Calculated properties

- CH$_2$CHCHC* dissociation to CHCHCHC* + H* on the CoSi(100) surface exposing both Co and Si: harmonic transition-state theory on r²SCAN+rVV10//rev-vdW-DF2 (remark: the same calculation in rev-vdW-DF2 missed its lab check on barriers; the slab's lower magnetic state isn't used) log10(k$_1$/s⁻¹), forward step, T = 200 °C 10.2, log10(k$_1$/s⁻¹), forward step, T = 300 °C 10.6, log10(k$_1$/s⁻¹), forward step, T = 400 °C 11.0, lg(k$_{rev}$/s⁻¹) at 300 °C, site-normalised, unit coverages 8.4
- decomposition of adsorbed CH$_2$CO to adsorbed CH$_2$ and adsorbed CO on the Rh(111) surface: harmonic transition-state theory on RPBE//rev-vdW-DF2 log10(k$_1$/s⁻¹), forward step, T = 200 °C 10.4, log10(k$_1$/s⁻¹), forward step, T = 300 °C 11.1, log10(k$_1$/s⁻¹), forward step, T = 400 °C 11.5, lg(k$_{rev}$/s⁻¹) at 300 °C, site-normalised, unit coverages 2.3, log10 of the reactive sticking coefficient at 300 °C -0.4